DFT results

| compound | space group | case | method | result |
|---|---|---|---|---|
| beta-Ga2O3 | C2/m, No. 12 | manganese substituting for gallium, charge -1, spin 5/2, on the Ga site with 6 O at a mean 2.00 Å, about Cs symmetry, nucleus: Ga with 6 O at 1.89 to 2.10 Å, 3.05 Å from the atom with the most spin, mean of 2 alike | HSE06 | e²qQ/h for ⁶⁹Ga -7.24 MHz; η_Q 0.54; net spin within the atom's Voronoi cell 0.002 electrons; s-orbital spin population in the atom's PAW sphere 0.002 electrons |
| wurtzite GaN | P63mc | S on N's site next to a vacancy of Ga, charge -1, spin 1/2, about C1 symmetry, nucleus: Ga with 4 N at 1.94 to 1.95 Å, 4.73 Å from the atom with the most spin | HSE06 | e²qQ/h for ⁶⁹Ga -2.07 MHz; η_Q 0.66; net spin within the atom's Voronoi cell 0.003 electrons; p-projected spin magnetization within the atom's PAW sphere 0.003 electrons; d-orbital spin population in the atom's PAW sphere 0.001 electrons |